Calculated properties

crystal	symmetry	system	method	remark	result
initially bare Si0.5Ge0.5(100), with buckled dimers (p(2×2)), after adsorbing 8.2 F per nm²	-	reaction 1/2 F2(g) → F(surface), A = 1.23 nm² per surface cell	HSE06//r2SCAN+rVV10	r2SCAN+rVV10 missed its lab check on metals; a rebuilt layer, which a real surface needn't reach; one random arrangement of the alloy	avg. reaction energy, zero to current coverage -4.40 eV; avg. reaction energy, initial coverage 6.5 nm⁻², final coverage as stated -4.46 eV
non-crystalline RuO<sub>2</sub> skin on Ru(0001) carrying 3.8 OH groups per nm² (native oxide of ruthenium, modelled)	-	reaction Ru(tmm)(CO)3 → Ru(tmm)(CO)2* + CO (Ru(tmm)(CO)3 = tricarbonyl(trimethylenemethane)ruthenium) at a full inhibitor layer of butanethiol (bound by BuSH + OH* → C4H9S* + H2O; 3.8 per nm²), slab cell with a surface area of 1.57 nm²	r2SCAN+rVV10	not checked against measurements; a higher saddle may lie on the way; from a constrained structure, not a true saddle; one patch of a glass that a learned potential made; other bonds change too; the true top may be higher	E<sub>TS</sub> relative to the separated reactants 2.73 eV; activation barrier from the adsorbed state 3.37 eV; E<sub>TS</sub>(inhibited) − E<sub>TS</sub>(uninhibited), each at its best site 2.41 eV
baddeleyite-type HfO<sub>2</sub>	-	O-site Se (Se<sub>O</sub>), O site type: 3 × Hf at mean 2.08 Å, spin polarization 0 μB at q = +2 and 1 μB at q = +1	HISS	it has rearranged away from the named sites; one charge is never the lowest (negative U); such barriers missed their lab check, and real ones can be far lower	Marcus barrier for electron capture in charge state +2 0.17 eV
hydrogenated amorphous silicon carbonitride (SiCN:H) with 21% H (modelled as Si46N32C26H28)	-	reaction Si-H + H2O → Si-OH + H2 of one molecule with one Si-H bond, at one 1.49 Å bond picked as typical, with the attacked Si bonded to 1 H, 1 N and 2 C, and the leaving H to 1 Si	r2SCAN on r2SCAN+rVV10 geometries	barely checked against measurements; the glass is a bond-switching model; other bonds change too; this glass's gap and easiest reactions may be those of defects; probably about 0.2 eV too low, to judge by coupled cluster on molecules	E<sub>TS</sub> − E(lowest state of the molecule beside the bond) 1.78 eV
the aqueous equilibrium [TiO(H2O)5]²⁺ + C5H8O2 ⇌ [Ti(C5H7O2)(OH)(H2O)3]²⁺ + 2 H2O	-	ligand, in any protonation state: acetylacetonate	ωB97M-V/SMD//B3LYP-D4 with 12 explicit outer waters plus a DLPNO-CCSD(T) correction found without them	not checked against measurements, and ωB97M-V/SMD's mean absolute error on binding constants is 1.8 log units	logarithm of the equilibrium constant (log_10 K) at 25 °C -3.7
pristine am-InGaZnO<sub>4</sub> surface	-	C atom (bonded to 2 H, C and S) of intact adsorbed EtSH, adsorbate coverage of 0.86 per nm²	r2SCAN on r2SCAN+rVV10 geometries	one small patch, and a learned potential made the glass; at best metastable, as a reacted form is lower	Q<sub>Bader</sub> of C (ground state) -0.13 e; Bader charge on C in the core-hole state, including the charge of the hole -1.06 e; ΔN<sub>Bader</sub> of the adsorbate (core-hole state minus ground state, overestimates charge transfer) 0.16
bare W(110) versus amorphous Si2N2O with 1.7 NH2, 3.4 OH and 3.4 NH per nm²	-	initial uptake of tetrakis(dimethylamido)hafnium after the inhibitor aniline (100 Pa; a layer with a one-molecule gap in each cell wherever it stays), precursor partial pressure 10 Pa	transition-state theory on rev-vdW-DF2//r2SCAN+rVV10 (no better than guessing on published processes)	this method missed its lab check on sticking probabilities; first steps on ideal surfaces, not a film's selectivity; one patch of a glass that a learned potential made; the slab has a lower form; this approach missed its lab check on selectivity; uptake on W(110) may be too high	log10 of the uptake selectivity for W(110) over Si<sub>2</sub>N<sub>2</sub>O (ratio of rates) at 150 °C 2.5; log10 of the uptake selectivity for W(110) over Si<sub>2</sub>N<sub>2</sub>O (ratio of rates) at 250 °C 4.5; log10 of the uptake selectivity for W(110) over Si<sub>2</sub>N<sub>2</sub>O (ratio of rates) at 350 °C 5.9
cubic hafnium nitride (HfN)	No. 225	randomly distributed Si_Hf substitutional defects, Hf-site fraction 12%, overall site fraction 5.8/100	r2SCAN on PBEsol geometries	-	approximate relative contribution of hafnium to the PDOS at E<sub>F</sub> 80 %; approximate relative contribution of nitrogen to the PDOS at E<sub>F</sub> 17 %; approximate relative contribution of silicon to the PDOS at E<sub>F</sub> 3 %
dissociation of adsorbed CH<sub>3</sub>C(CH)O into adsorbed CH<sub>3</sub>C(C)O and H on Mo(321)	-	-	rev-vdW-DF2	this method missed its lab check	forward activation barrier from the adsorbed reactant 0.32 eV
bare TiN(100)	-	N atom (bonded to 3 F, and to Ti of the surface) of intact adsorbed NF3, coverage 0.86 per nm²	r2SCAN on r2SCAN+rVV10 geometries	at best metastable, as a reacted form is lower	Q<sub>Bader</sub> of N (ground state) 0.79 e; Bader charge on N in the core-hole state, including the charge of the hole 0.29 e; ΔN<sub>Bader</sub> of the adsorbate (core-hole state minus ground state, overestimates charge transfer) 1.21
the aqueous cleavage of the B-N bond of B(OH)2-NHBH2 (a cluster model of boron nitride) by H3PO4	-	3 further explicit waters, etchant at 1 mol/L, associative path	ωB97M-V/SMD//B3LYP-D4	this method missed its lab check; the change with temperature is unreliable	ΔG‡(80 °C, largest rise from reactants or any earlier minimum) 102.6 kJ/mol; decadic logarithm of the Eyring–Polanyi rate per bond in s⁻¹ at 80 °C with etchant at 1 mol dm⁻³ -2.3; ΔG‡(160 °C, largest rise from reactants or any earlier minimum) 119.3 kJ/mol; decadic logarithm of the Eyring–Polanyi rate per bond in s⁻¹ at 160 °C with etchant at 1 mol dm⁻³ -1.4
gas-phase dissociative electron attachment e⁻ + GeCl3(NEt2) → GeCl2(NEt2) + Cl⁻	-	-	ωB97M-V//ωB97X-D3(BJ)	not checked against measurements	thermodynamic threshold energy at 0 K 0.19 eV
Au	-	N interstitial migration, path: the lowest for long-range travel	PBEsol	this method missed its lab check	minimum eigenvalue of ΔP<sub>ij</sub> = P<sub>ij</sub>(saddle) − ⟨P<sub>ij</sub>(ground state)⟩, averaged over orientations, P being the elastic dipole tensor (positive for expansion) -2.7 eV; middle principal value of the elastic dipole difference between the transition state and the orientational average of the ground state, positive for expansion 1.2 eV; largest principal value of the saddle-point elastic dipole tensor relative to the orientationally averaged ground-state dipole tensor (positive for lattice expansion) 1.2 eV
clean Ge(001)-2×1	-	reaction P (adatom) + Ge (top layer) → P (top layer) + Ge (adatom) (an adatom's exchange into the top layer), 2.56 nm² cell	RPBE//r2SCAN+rVV10	not checked against measurements	ΔE<sub>rxn</sub> -0.26 eV
orthorhombic strontium palladium phosphide (Sr<sub>2</sub>Pd<sub>3</sub>P<sub>3</sub>)	No. 71	structure optimized with r2SCAN, axes chosen so that c > b > a	PBEsol	-	ballistic conductance per unit area across the (001) plane 0.161 ×10¹⁵ S/m²; ballistic conductance per unit area across the (100) plane 0.308 ×10¹⁵ S/m²; ballistic conductance per unit area across the (010) plane 0.290 ×10¹⁵ S/m²; ballistic conductance per unit area across the (110) plane 0.331 ×10¹⁵ S/m²; ballistic conductance per unit area across the (101) plane 0.308 ×10¹⁵ S/m²; ballistic conductance per unit area across the (011) plane 0.289 ×10¹⁵ S/m²
gaseous Zr(NH2)2(NMe2)2⁺	-	doublet, cation of: diamidobis(dimethylamido)zirconium	ωB97X-D3(BJ)	-	zero-point energy correction 5.778 eV
(111)-oriented bixbyite In<sub>2</sub>O<sub>3</sub> fluorinated to 3.4 bridging F per nm² and then covered with 3.4 adsorbed HF per nm²	-	A = 1.78 nm² per surface cell	r2SCAN+rVV10	a rebuilt layer, which a real surface needn't reach	HOMO level of the slab relative to vacuum -7.42 eV; absolute conduction band edge energy of the slab (vacuum scale) -5.54 eV
hexagonal titanium silicide (Ti<sub>5</sub>Si<sub>3</sub>)	No. 193	Si self-interstitial (Si<sub>i</sub>)	RPBE	the same calculation in r2SCAN missed its lab check on diffusion in compounds; a lower path may exist; uses lower magnetic states in which it wasn't relaxed	migration barrier perpendicular to the c axis 4.33 eV; basal-plane diffusion activation energy Q, E<sub>f</sub> + E<sub>m</sub>, stoichiometric composition at 300 °C 5.79 eV
bare GaAs(110) surface	-	reaction Ga(CH3)3(g) → Ga(CH3)2* + CH3* (dissociative adsorption; Ga(CH3)2 goes to the As atom and CH3 to the Ga atom) at two top atoms that surface each other across a trough (bare Ga and bare As), lateral cell area of 1.35 nm²	r2SCAN+rVV10	not checked against measurements	energy of reaction, from isolated reactants to product -1.14 eV
Si–O bond cleavage by aqueous NH<sub>2</sub>O⁻ in the low-k organosilicate cluster model Si(CH<sub>3</sub>)(OH)<sub>2</sub>-OSiH<sub>3</sub>	-	3 additional explicit water molecules, 1 M etchant, associative mechanism	r2SCAN-D4/SMD//B3LYP-D4	this method missed its lab check	ΔG‡(25 °C, largest rise from reactants or any earlier minimum) 60.9 kJ/mol; decadic logarithm of the Eyring–Polanyi rate per bond in s⁻¹ at 25 °C with etchant at 1 mol dm⁻³ 2.1
cubic Y<sub>2</sub>O<sub>3</sub>	-	Mo interstitial defect (Mo<sub>i</sub>)	r2SCAN with HSE06 band edges	a lower state may be missing; an unsure finite-size correction; a charge may not be stable; such peaks were too low in GaN	emission maximum assuming radiative hole capture by a center of charge +2 2.04 eV
gaseous SiCl2(OiPr)⁺	-	singlet, cation of: dichloro(isopropoxo)silicon	ωB97X-D3(BJ)	-	q<sub>Hirshfeld</sub>(Si) 0.67 e; Hirshfeld partial charge on each chlorine atom 0.09 e; isopropoxide ligand charge (Hirshfeld) 0.13 e
Ir(111) clean surface	-	reaction Ru(EtCp)2 → C14H17Ru* + H* (dissociative adsorption), lateral cell area of 1.02 nm²	r2SCAN+rVV10	this method missed its lab check on barriers; a lower path may exist; other bonds change too	forward barrier from the beginning of the reaction path 0.75 eV; E<sub>TS</sub> relative to separated reactants -0.61 eV; reverse barrier 0.65 eV; max(E<sub>j</sub> − E<sub>i</sub>) over all states i and later states j of the reaction path 0.75 eV
carbon-doped oxide (SiCOH) with two CH3 for every three Si (amorphous Si<sub>27</sub>C<sub>18</sub>O<sub>45</sub>H<sub>54</sub> model)	-	reaction Si-O + HCl → Si-Cl + H-O of one molecule with one Si-O bond, attack on Si bonded to 4 O, cleaving one typical 1.62 Å bond to O that bridges 2 Si at 145°	transition-state theory on r2SCAN+rVV10	not checked against measurements; the glass is a bond-switching model; rough, as the saddle's unstable mode wasn't resolved; no tunnelling or back reaction	log10 of the attempt frequency in s⁻¹ at 900 °C, including the zero-point energy factor 11.2
In–O bond breaking mediated by two HF in the In<sub>2</sub>O<sub>3</sub> model compound In(OH)<sub>2</sub>(H<sub>2</sub>O)-OIn(OH)<sub>2</sub>(H<sub>2</sub>O) in water	-	3 extra explicit H2O, [etchant] = 1 M (pre-associated), not the lowest path found, metal first coordinates the incoming group	ωB97M-V/SMD//B3LYP-D4	this method missed its lab check; the metal has fewer neighbors than in many solids, so may react far more easily than its film; the metal may hold too few waters; ωB97M-V's barriers on metals are below measured ones; forms with a further bridge, which can be much lower, were left out	ΔG‡(25 °C, largest rise from reactants or any earlier minimum) 42.4 kJ/mol
O/Ru(10-10) with 4.4 O atoms nm⁻² adsorbed on the originally clean surface	-	reaction 1/2 O2(g) → O(surface), A = 0.92 nm² per surface cell	rev-vdW-DF2//r2SCAN+rVV10	r2SCAN+rVV10 missed its lab check; r2SCAN+rVV10's magnetism here may be an artefact	avg. reaction energy, zero to current coverage -2.93 eV; avg. reaction energy, initial coverage 2.2 nm⁻², final coverage as stated -2.96 eV
gaseous RuOCl⁺	-	singlet, cation of: chlorooxoruthenium	ωB97X-D3(BJ)	-	harmonic wave number ν̃ of vibration 1 of 3 in order of increasing energy 150 cm^-1; harmonic wave number ν̃ of vibration 2 of 3 in order of increasing energy 496 cm^-1; harmonic wave number ν̃ of vibration 3 of 3 in order of increasing energy 1213 cm^-1
gas-phase reaction TaF5(py) → TaF5 + pyridine	-	py: pyridine	PBE0-D3(BJ)	not checked against measurements	ΔH<sub>diss</sub>(298 K) of the bond 131.7 kJ/mol; molar reaction entropy Δ_rS_m at 298 K and 1 bar 164 J/(mol K)
the gas-phase reaction Al(CH3CH(CH2)CH3)2(iPr-amd) → AlH(CH3CH(CH2)CH3)(iPr-amd) + CH3C(CH2)CH3	-	iPr-amd: N,N'-diisopropylacetamidinate	ωB97M(2)//PBE0-D3(BJ)	the same calculation in ωB97M-V missed its lab check on main-group barriers	Eyring activation enthalpy at 298 K (single step) 189.8 kJ/mol
gaseous Ga(CH2SiMe3)Cl2	-	name: dichloro(trimethylsilylmethyl)gallium	PBE0-D3(BJ)//ωB97X-D3(BJ)	-	vertical ionization energy 9.81 eV
4H-SiC(0001), with one OH on each top Si atom	-	ordered monolayer of the silanetriol C8H20O3Si (O-H* + R-Si(OH)3 → O-Si(OH)2R* + H2O, R = octyl)	rev-vdW-DF2	not checked against measurements; on the hexagonally stacked one of this polytype's two terraces; the silanes aren't cross-linked; a small difference, which magnifies errors	differential reaction energy per molecule from 3.49 to 4.07 molecules/nm² (negative = favorable) -0.9 eV; differential reaction energy per molecule from 4.07 to 4.88 molecules/nm² (negative = favorable) 2.3 eV
gas-phase electron-impact dissociative ionization TiCl<sub>4</sub> + e⁻ → Cl⁺ + TiCl<sub>3</sub> + 2e⁻	-	-	B2GP-PLYP-D3(BJ)//ωB97X-D3(BJ)	not checked against measurements	thermodynamic threshold energy at 0 K 16.90 eV